Q: What does PBEsol give for diffusion of the pair of substitutional Ta and a vacancy on Al sites along the (211) twin boundary in θ-CuAl2 (remark: not checked against measurements)?
A: The segregation energy referenced to the identical defect in bulk CuAl2 (negative values favor segregation) is -0.46 eV.